InGa₅N₆ [P3m1, #156], oxygen replacing nitrogen (site 1 of 6), site fraction 1/18
functional: PBEsol+D3(BJ)
remark: doubtful: it includes the strain energy of another functional's geometry
substitution energy: -1.3 eV

PdNiSi [P-62m, #189], platinum replacing palladium, 16.7% Pt doping
functional: DFT (PBE)
density of states within about 0.4 eV of the Fermi level: 0.231 states/eV per atom

La₃In, film with its surfaces parallel to the (111) planes, t ≈ 9 Å, outermost In atoms replaced with Al
functional: DFT (PBE)
density of states within about 0.2 eV of the Fermi level: 1.370 states/eV per atom

zinc blende gallium monoarsenide, (1 1 0) face, 6.1 Å thick
functional: DFT (PBE)
electron affinity: 4.7 eV
expt.: electron affinity = 4.07 eV (single crystal, (110) face, photoelectric threshold minus gap)